DFT results

compound; space group; system; method; remark; highest-frequency Γ mode without LO–TO splitting [cm^-1]
hcp Cd; P63/mmc; -4.5% biaxial strain in the (0001) plane; AM05; without LO-TO splitting; 98